Simulation summary

| Crystal | Space group | System | Theory | Remark | Result |
|---|---|---|---|---|---|
| surface formed when 8.5 Br atoms per nm² are added to clean Si(100) with p(2×2) dimer buckling | - | recoil ejection of SiBr3 from the surface, kick along the outward normal to the group SiBr3 as a whole, which has 1 Si-Si bond to the surface and whose Si lies 1.48 Å below the highest atom, 1.18 nm² cell at 0 K, one trajectory after a recoil of 2.623 eV | r2SCAN molecular dynamics | may be off, as the trajectory didn't conserve energy well | rise in potential energy 39.58 fs into the simulation 0.36 eV; rise in potential energy 83.3 fs into the simulation 1.05 eV; rise in potential energy 146.89 fs into the simulation 1.78 eV; rise in potential energy 293.96 fs into the simulation 1.98 eV; rise in potential energy 484.74 fs into the simulation 2.13 eV |
| HF₂⁻-mediated scission of the B–N bond in B(NH₂)₂–NHB(NH₂)₂ in water (boron nitride cluster model) | - | 3 further explicit waters, etchant at 1 mol/L, associative path | r2SCAN-D4/SMD//B3LYP-D4 | this method missed its lab check; in ωB97M-V/SMD it lies below a neighboring minimum, so is no barrier from that side | Gibbs free energy of the second transition state (H transfer) relative to the separated reactants at 25 °C 38.6 kJ/mol; relative Gibbs energy of the third transition state (hydrogen transfer, 25 °C, separated reactants = 0) 34.8 kJ/mol |
| 4H-silicon carbide | - | pair made of a vanadium dopant on a silicon site and an arsenic dopant on a silicon site, 4H polytype, charge 0, spin 1, on the hexagonal site of Si and the quasi-cubic site of Si, about Cs symmetry, nucleus: Si with 4 C at 1.85 to 1.90 Å, 3.02 Å from the atom with the most spin, mean of 2 alike | r2SCAN on HSE06 geometries | the isotropic part lacks core polarization | ²⁹Si a_iso -21.2 MHz; anisotropic ²⁹Si hyperfine constant b (A∥ = a + 2b) -0.93 MHz |
| La₂O₃(0001) (hexagonal, hydroxylated, 10.0 OH/nm²) | - | surface O atom (bonded to H and 2 La, and to Al of the adsorbate; 0.2 Å above the adsorbate-free surface's top heavy atom) beside the adsorbed product of the step O-H* + AlMe3 → O-AlMe2* + CH4, coverage 0.83 per nm² | r2SCAN on r2SCAN+rVV10 geometries | one of several forms of this termination; the surface is metastable, as it has a lower form; the product may have lower forms; a little less sure, as it converged slowly | net Bader charge of the core-ionized oxygen atom, core-hole charge included -0.89 e |
| amorphous InGaZnO_x (In/Ga/Zn molar ratio 1/4/1) | - | O atom (bonded to 2 Ga and 1 Zn; 3.06 Å from the defect) at an O vacancy holding one H (charge -1; as H on metal; the missing O was bonded to 3 Ga; nearest metals Ga at 1.6 Å, Ga at 1.7 Å, Ga at 2.1 Å, Ga at 3.4 Å and Ga at 3.5 Å) | LAK on r2SCAN geometries | such values missed their lab check; a learned potential made the glass; metals trap two of the electrons, and in HSE06 such forms are almost never as stable as charge +1 | electric quadrupole coupling constant C_Q of the O-17 nucleus 5.93 MHz |
| CHOH(ads) → COH(ads) + H(ads) on Al/Cu-terminated η2-CuAl(001) in the b < c < a axis setting | - | - | optB88-vdW//rev-vdW-DF2 | not checked against measurements | reaction energy with each species adsorbed separately 0.93 eV |
| Hf₀.₅Zr₀.₅O₂:Sc (Pca2₁, 12.5% cation-site substitution, 3.12% of O sites vacant for charge balance) | - | (111) film at 0% biaxial strain, one quasi-random Hf14Zr14Sc4O62 cell, uniform polarization reversal with the polar and spacer layers swapping roles | r2SCAN+rVV10 | - | mean anion displacement relative to the cations 0.448 Å; mean effective charge of an anion over its switching displacement -1.96 e |
| HF-induced cleavage of the Si-C bond of Si(OH)₃-CF₃ in water (cluster model of an as-deposited or plasma-treated low-k film) | - | 3 further explicit waters, etchant at 1 mol/L, associative path | LC-ωPBE-D3(BJ)/SMD//B3LYP-D4 | this method missed its lab check | ΔG of the reactant complex vs. separated reactants (25 °C) 16.6 kJ/mol; Gibbs free energy of the first transition state (Si-F bond formation and 2 H transfers) relative to the separated reactants at 25 °C 32.8 kJ/mol; free energy of the adduct intermediate relative to the isolated reactants at 25 °C 4.2 kJ/mol; ΔG(TS2) vs. separated reactants (Si–C scission, 3 H transfers, 25 °C) 91.8 kJ/mol; G(product complex) − G(separated reactants) at 25 °C -121.3 kJ/mol |
| amorphous InGaZnO_x (In/Ga/Zn molar ratio 2/3/1) | - | In atom (bonded to 5 O; to 6 O without the defect; 2.36 Å from the defect) at an O vacancy holding one H (charge -1; as H on metal; the missing O was bonded to 2 In and 1 Ga; nearest metals In at 1.6 Å, Ga at 2.4 Å, In at 2.4 Å, Ga at 2.8 Å and Zn at 3.1 Å) | HSE06 on r2SCAN geometries | such values missed their lab check, which had only other elements; a learned potential made the glass; metals trap two of the electrons, and in HSE06 such forms are almost never as stable as charge +1 | ¹¹⁵In nuclear quadrupole coupling constant (C_Q) 218 MHz |
| the gas-phase abstraction Mo(PhEt)2 + CH3 → Mo(cyclo[C(CH2CH2)CHCHCHCHCH])(PhEt) + CH4 | - | PhEt: ethylbenzene | ωB97M-V//ωB97X-D3(BJ) | this method missed its lab check on transition metals' reaction enthalpies | ΔH of reaction at 298 K -15.2 kJ/mol; free enthalpy of reaction Δ_rG at 100 °C and 1 bar -17.5 kJ/mol; free enthalpy of reaction Δ_rG at 200 °C and 1 bar -18.3 kJ/mol; free enthalpy of reaction Δ_rG at 300 °C and 1 bar -19.2 kJ/mol; free enthalpy of reaction Δ_rG at 400 °C and 1 bar -20.1 kJ/mol |
| amorphous InGaZnO_x (In/Ga/Zn molar ratio 2/1/1) | - | Ga atom (neighbours O at 1.86, 1.91, 1.96 and 1.97 Å; H at 1.79 Å; nearest metal Zn at 2.88 Å; 1.7 Å from the defect) at an O vacancy holding two H (charge +2; as one H on metal and a hydroxyl; the missing O was bonded to 1 In, 2 Ga and 1 Zn; nearest metals Ga at 1.7 Å, Zn at 2.0 Å, In at 2.2 Å, Ga at 2.9 Å and In at 3.8 Å) | HSE06 ΔSCF on r2SCAN geometries | not checked against measurements; a learned potential made the glass; without the cell's charged background, about 0.2 eV higher per unit of positive charge | Ga 2p XPS binding energy shift vs. the mean over Ga atoms in the defect-free film 0.46 eV |
| alpha-Al2O3 | R-3c | Hf on Al's site next to a vacancy of Al, charge +2, spin 2, about C1 symmetry, nucleus: O with 3 Al at 1.88 to 1.97 Å, with the most spin | PBEsol on HSE06 geometries | the ground state is unsure | ¹⁷O A_iso -7.53 MHz; anisotropic part b of the ¹⁷O hyperfine interaction (A∥ = a_iso + 2b) -23.1 MHz; electric quadrupole interaction constant eQV_zz/h of O-17 -9.10 MHz; site spin magnetisation (Voronoi-cell integration) 0.652 electrons |
| substitutional Rh at a site 2.5 Å below the Mo(111) surface | - | - | RPBE on rescaled rev-vdW-DF2 geometries | the same calculation in rev-vdW-DF2 missed its lab check on pure metals | Rh-for-Mo substitution energy vs. solid rhodium and molybdenum 0.62 eV; segregation energy relative to the equivalent site 5.2 Å below the surface (negative if this site is favored) -0.01 eV |
| amorphous Ga-Zn oxide (Ga:Zn = 1:5) | - | Zn atom (bonded to 4 O; 2.52 Å from the defect) at an O vacancy holding one H (charge +1; as H on metal; the missing O was bonded to 1 Ga and 3 Zn; nearest metals Ga at 1.8 Å, Zn at 2.0 Å, Zn at 2.5 Å, Zn at 2.7 Å and Ga at 3.2 Å) | HSE06 on r2SCAN geometries | such values missed their lab check; a learned potential made the glass | QCC C_Q for Zn-67 29.2 MHz |
| wurtzite AlN | P63mc | Ge on Al's site next to Li on Al's site, charge 0, spin 1/2, about Cs symmetry, nucleus: N with 3 Al at 1.89 Å and 1 Li at 2.33 Å, with the most spin | HSE | - | ¹⁴N principal hyperfine coupling constant (smallest in magnitude) -13.5 MHz; ¹⁴N principal hyperfine coupling constant (middle by magnitude) -13.5 MHz; largest-magnitude principal value of the ¹⁴N hyperfine tensor 91.4 MHz; core contribution to A_iso(¹⁴N) -34.5 MHz |
| exchange reaction RuOF₄(g) + Al(C₂H₅)₃(g) → RuO(C₂H₅)F₃(g) + Al(C₂H₅)₂F(g) | - | - | ωB97X-D3(BJ) (ωB97X-V for some structures) | - | S(TS) − S(separated reactants) at 298 K and 1 bar on the singlet spin surface -186.5 J/(mol K); ΔZPE‡ (singlet, relative to separated reactants) 2.1 kJ/mol |